Simulation summary

When a (111) slab of Mg3P2 (magnesium phosphide) (space group Pn-3m) (6.9 Å film) is calculated with PET-OMAD-S+D3(BJ) (machine-learned potential), the surface energy is 0.7 J/m².
When a (110) slab of zinc-blende gallium phosphide (space group F-43m) (9.7 Å film) is calculated with DFT (LDA), the surface energy is 1.0 J/m². Experiment gives the (110) surface of GaP (F-43m) a surface energy of 1.9 J/m² (zinc-blende, (110) face).
When a (100) slab of TiVGeSi3 (space group C2) (8.2 Å film) is calculated with DFT-PBEsol, the surface energy is 2.0 J/m².
When a (110) slab of B3 aluminum arsenide (8.0 Å film) is calculated with DFT-r2SCAN, the surface energy is 0.8 J/m².
We ran DFT-PBE on the (110) surface of AgTaS3 (space group Cmcm) (9.9 Å film) and found that its surface energy is 0.7 J/m².
When a (100) slab of LaIrGe3 (space group I4mm) (8.9 Å film) is calculated with DFT-PBEsol (remark: doubtful: it includes the strain energy of another functional's geometry), the surface energy is 1.2 J/m².
We ran PET-OMAD-S (machine-learned potential) on a (11-20) slab of CdHgAsI (space group R3m) (4.6 Å film) and found that its surface energy is 0.1 J/m².
We ran EAM (force field) on a (001) slab of NiFe (space group Pmma) (12.9 Å film) (remark: doubtful) and found that its surface energy is 1.7 J/m².